Simulation summary

H at the Σ7 [0001] symmetric tilt grain boundary with (21-30) boundary plane in hcp Ru, 1.64 solute atoms per nm²; RPBE (remark: the same calculation in r2SCAN missed its lab check); most negative segregation energy among the sites, from the most stable site in bulk Ru (negative = attractive): -0.27 eV